We ran r²SCAN on the NbGaGe (010) surface (space group Cmcm, No. 63) (remark: on (010), next to Nb) and found that its barrier to splitting gaseous H2 in r2SCAN is 0.19 eV, its barrier to splitting adsorbed H2 in r2SCAN is 0.40 eV, its transition-state energy for splitting H2 in r2SCAN is 0.19 eV and its energy of H2's fragments side by side in r2SCAN is 0.12 eV. When the (100) surface of AgIrTe4 (space group P2/m) is calculated with r²SCAN (remark: on (100), next to Te), the barrier to splitting gaseous H2 in r2SCAN is 0.66 eV, the energy of H2's fragments side by side in r2SCAN is 0.32 eV and the transition-state energy for splitting H2 in r2SCAN is 0.66 eV. When the Ba8Bi2O11 (-212) surface (space group P-1, No. 2) is calculated with r²SCAN (remark: on (−212), with the saddle 0.08 eV below the gas), the barrier to splitting gaseous H2 in r2SCAN is 0 eV. When the (310) surface of Rh4CuIn5 (space group P4/m) is calculated with r²SCAN (remark: on (310), nearest to Rh), the barrier to splitting gaseous H2 in r2SCAN is 0.06 eV.